HSE run on In (space group I4/mmm, tetragonal), substitutional As, 1/32 substitution finished: substitution energy E_sub = 0.45 eV
DFT-LDA run on tetragonal YC2 (space group I4/mmm), Lu substituting for Y, 1 in 8 (remark: doubtful: it includes the strain energy of another functional's geometry) finished: substitution energy E_sub = 0.18 eV